Simulation summary

Q: What does optB86b-vdW give for KYbW2O8 in C2/c?
A: The formation energy is -2.58 eV atom⁻¹.